Computed values

Q: What does r²SCAN+rVV10 give for BeMgTe2 in I-42d (temperature: 100)?
A: The lattice thermal conductivity along the c axis at 100 K (BTE, r2SCAN) is 52.28 W/(m·K).

Q: What does r²SCAN give for barium dititanate in C2 (temperature: 100)?
A: The lattice thermal conductivity along the c axis at 100 K (BTE, r2SCAN) is 8.15 W/(m·K).

Q: What does r²SCAN give for AuCuS in Cmcm (temperature: 100)?
A: The lattice thermal conductivity along the c axis at 100 K (BTE, r2SCAN) is 11.05 W/(m·K).